Computed values

Formula & Symmetry & Method & Result \\
\hline
monoclinic Bi2Ba6PSe & No. 14 & r²SCAN+rVV10 & electric field gradient (EFG) Vzz at selenium nuclei -3.43 ×10²¹ V/m²; Se quadrupolar asymmetry parameter ηQ 0.90 \\
monoclinic CrP4 & No. 15 & r²SCAN & formation energy -0.3 eV/atom \\
tetragonal AlGaPt4Sc2 & No. 123 & r²SCAN & average QTAIM atomic volume of Sc 9.3 Å³; average QTAIM atomic volume of Pt 22.6 Å³; average QTAIM atomic volume of Ga 12.7 Å³; average QTAIM atomic volume of Al 6.6 Å³ \\
hexagonal In6ZnSb2 & No. 189 & r²SCAN+rVV10 & N_3d(EF) of Zn in states/(eV·Zn atom) 0.013; N_5s(EF) of In in states/(eV·In atom) 0.17; N_5p(EF) of In in states/(eV·In atom) 0.33; N_5s(EF) of Sb in states/(eV·Sb atom) 0.070; N_5p(EF) of Sb in states/(eV·Sb atom) 0.44 \\
Y8Zn2Ga & C2/m & r²SCAN & net spin moment 0.1 Bohr magnetons per atom \\
hexagonal RuTa3Zr2 & No. 194 & r²SCAN & ε1 at 633 nm -7.7; imaginary part of the dielectric constant at a wavelength of 633 nm 31 \\
tetragonal Cu6BaP4 & No. 139 & r²SCAN & position of the reflectivity dip 520 nm; reflectance at the dip 11 % \\
monoclinic NiZn2F6 & No. 12 & r²SCAN+U & shear modulus 22.8 GPa; elastic modulus 62.8 GPa; Poisson's ratio 0.38; density ρ 4.66 g cm⁻³; modulus of hydrostatic compression 83.4 GPa; universal anisotropy factor AU 2.0 \\